DFT results

the reaction Co(CO)4* → Co(CO)3* + CO* on Co/Si-terminated CoSi(100) precovered with 13.7 Si per nm², 1.17 nm² cell; r2SCAN+rVV10//rev-vdW-DF2 (remark: the same calculation in rev-vdW-DF2 missed its lab check on clean surfaces' barriers; the saddle has no imaginary mode on a rigid slab; the surface itself rearranges; the slab's lower magnetic state isn't used; the clean surface's value is doubtful); energy of the transition state less that on the clean surface, both relative to the gas: 0.91 eV
elementary step *SiBrN(CH3)2 → *SiN(CH3)2 + *Br on tetragonal-phase MoSi2(110) with mixed Mo/Si termination; rev-vdW-DF2 (remark: the saddle has no imaginary mode on a rigid slab); Si-Br distance in the transition state (breaking bond): 2.89 Å; net Bader charge on the adsorbate in the transition state: -0.28 e; zero-point correction to the forward barrier: -0.05 eV
Cu(100) (clean surface), ordered monolayer of the carboxylic acid C7H5F9O2 (R-COOH → RCOO* + ½ H2, R = 1H,1H,2H,2H-perfluorohexyl); r2SCAN+rVV10 on rev-vdW-DF2 geometries (remark: this kind of calculation missed its lab check); packing density with the lowest energy per molecule (out of 2.25, 2.63 and 3.16): 2.25 molecules/nm²
SiO2(101) (α-cristobalite, 4.9 single silanols/nm²), gain peak (mostly the antisymmetric C-H stretch of CH3 bonded to N) in the infrared difference spectrum (after less before, reacting groups only, field normal to the surface, 20 cm-1 line width) of the step La-O-H* + Hf(NMe2)4 → La-O-Hf(NMe2)3* + HNMe2 (earlier: LaCp3 binds at O-H and loses Cp as CpH, then H2O replaces the grafted group's Cp with OH, releasing CpH (twice)), simulation cell of 1.6 nm²; r2SCAN+rVV10 (remark: such values missed their lab check in r2SCAN+rVV10; other bonds also changed, which the equation doesn't show; the product may have lower forms); harmonic wavenumber: 3027 cm-1
HfO2:Na (Pca2₁, 6.25% cation-site substitution, 4.69% of O sites vacant for charge balance), 0 GPa, Hf30Na2O61 quasirandom supercell, single configuration; r2SCAN+rVV10; density: 9.942 g/cm³; effective polar phonon frequency: 273 cm-1
initially bare Si(111), with adatoms and rest atoms (2×2), after adsorbing 7.8 HCl per nm², removal of one surface atom as SiCl3(g), 1.53 nm² cell; r2SCAN+rVV10 (remark: not checked against measurements; a rebuilt layer, which a real surface needn't reach; an upper bound); removal energy (at the easiest site found, with any ligands taken from the surface): 2.67 eV
bare (110)-oriented Mo, band of the skeletal bend at CH bonded to two C and two Mo (mixed with the bend of CH bonded to two C and two Mo; the higher in wavenumber of 2 such; one mode per cell) at the reacting site before the step C5H5* → C5H4* + H* (earlier: Cp is adsorbed alone), simulation cell of 1.1 nm²; r2SCAN+rVV10; share of the named motion in the band: 43 %
ScF3(100) at its sixfold site, reaction Sc* + 3 F* + 3 Si(CH3)3(OCH3)(g) → Sc vacancy + Sc(OCH3)3(g) + 3 SiF(CH3)3(g) at a top Sc atom (originally bonded to 6 F), 1.62 nm² cell; RPBE//r2SCAN+rVV10 (remark: r2SCAN+rVV10 missed its lab check on which materials etch; includes a rearrangement of the surface; the vacancy's form may be peculiar to r2SCAN+rVV10); overall reaction energy per atom removed: 4.07 eV